Crystal	Symmetry	System	Functional	Effective volume of one added silicon atom [Å^3]	Change in total magnetic moment of the cell on adding one Si atom [μB]
platinum germanide (Pt$_{2}$Ge$_{3}$)	Pnma	$\mathrm{Si_{i}}$ defect	r2SCAN meta-GGA	17.4	0.00